{"formula": "cubic Y₂O₃", "case": "Ge_Y–N_O complex, charge +1, spin 1/2, on the Y site with 6 O at a mean 2.28 Å, about C1 symmetry, nucleus: Y with 5 O at 2.18 to 2.34 Å and 1 N at 2.61 Å, 2.61 Å from the atom with the most spin", "xc": "r²SCAN on HSE06 geometries", "remark": "the isotropic part lacks core polarization", "isotropic hyperfine constant a of yttrium-89 [MHz]": -2.47, "⁸⁹Y uniaxial hyperfine constant (A∥ − a_iso)/2 [MHz]": -2.68}
{"formula": "wurtzite AlN", "sg": "P63mc", "case": "Y on Al's site next to a vacancy of N, charge 0, spin 1/2, about Cs symmetry, nucleus: Y with 4 N at 2.16 to 2.85 Å, part of the defect and with the most spin", "xc": "DFT-HSE06", "remark": "hardly checked against measurements for such a metal; the orbital term is left out, and may be large; the isotropic part lacks core polarization", "isotropic hyperfine constant a of yttrium-89 [MHz]": -6.24, "⁸⁹Y uniaxial hyperfine constant (A∥ − a_iso)/2 [MHz]": -6.52}